formula	symmetry	theory	remark	result
SrAl	R-3m	optB88-vdW	-	near-Fermi-level density of states (DOS, window half-width ≈ 0.2 eV) 0.615 states/eV per atom; mean carrier speed at the Fermi energy 3.114 10⁵ m/s
copper zirconium germanide CuZrGe	I4/mmm	PBEsol	without LO-TO splitting	ω<sub>max</sub>(Γ) 256 cm^-1
CaTlO<sub>6</sub>I	P312	r²SCAN	without LO-TO splitting	ω<sub>max</sub>(Γ) 692 cm^-1
lanthanum copper indium oxide LaCu<sub>2</sub>InO<sub>4</sub>	P-3m1	HISS+SOC	-	bulk modulus K 124 GPa